Simulation summary

## bare Ni(111), ordered monolayer of the sulfonic acid C8H18O3S (R-SO3H → RSO3* + ½ H2, R = octyl), 3.85 molecules per nm², 1 per cell
BEEF-vdW on rev-vdW-DF2 geometries results
remark: not checked against measurements; uncertain by about 0.2 μB
spin moment change Δm_s of the FM slab on coating: 0.2 μB per molecule